DD-RSH-CAM gives Hf on Mo's site in 2H-MoSe2 (space group P63/mmc) a ZPL position for electron capture by a center of charge -1 of 0.69 eV, a lattice relaxation energy for electron capture by the -1 charge state of 0.02 eV, a free-to-bound emission peak (radiative electron capture, initial q = -1) of 0.68 eV and a 300 K emission peak width (FWHM) for capture of a CBM electron by the -1 charge state of 0.07 eV.
r2SCAN predicts that a Ga atom (bonded to 4 O; 3.46 Å from the defect) at an O vacancy (charge +2; the missing O was bonded to 2 In and 1 Zn; nearest metals In at 2.2 Å, Zn at 2.4 Å, In at 2.4 Å, In at 3.1 Å and Zn at 3.2 Å) in amorphous 2:1:1 indium-gallium-zinc oxide (remark: such values missed their lab check; a learned potential made the glass) has a quadrupole interaction constant C_Q of the ⁷¹Ga nucleus of 26.3 MHz and an EFG asymmetry parameter η of 0.20.